Formula, Space group, Case, experiment, Method, Remark, net spin moment [μB per atom]
IrIn2BiO8, #65, "(001) biaxial strain, ε∥ = +1.6%, ε⊥ = 0", -, r2SCAN meta-GGA, -, 0.17
CrV2MoO6, #146, -, -, r2SCAN meta-GGA, doubtful, 0.14
MnNi5Fe2, I4/mmm, -3% biaxial strain in the (001) plane, -, DFT (PBEsol), -, 1.35
Bi2RuFeO6, Cm, -, -, r2SCAN meta-GGA, -, 0.60
Mn3P, #82, -, -, BEEF-vdW, doubtful, 0.23
Ti2MnPt2CuSn2, P-4m2, -, -, r2SCAN meta-GGA, doubtful, 0.29
MgV5O12, #5, +2% axial strain in the [100] direction, -, r2SCAN+rVV10, -, 0.17
yttrium ruthenate pyrochlore, -, "uniaxially strained by -1.5% along [001], zero transverse strain", -, HSE06 hybrid DFT, "doubtful: the cells may be in different spin or electronic states, so their differences needn't come from the stated change", 0.00
NpNi2, Fd-3m, -, saturation moment per atom = 0.4 μB, HSE06 hybrid DFT, -, 1.34
Hf5CrMn6, #71, -, -, r2SCAN meta-GGA, doubtful, 1.21
Fe5CoRh2, #139, -, -, DFT-LDA, -, 2.15
RuCuAl, #74, "uniaxially strained by +1% along [001], zero transverse strain", -, r2SCAN meta-GGA, -, 0.32